With DFT (r2SCAN), we obtain for Mg<sub>4</sub>AuHg [Pmc2<sub>1</sub>] a width of the hyperbolic range of photon energy of 0.00 eV, a chroma C* of 1.4, a lightness L* of 90, a redness a* of 0.00, a yellowness b* of 1 and a least plasma energy over polarisations of 5.65 eV.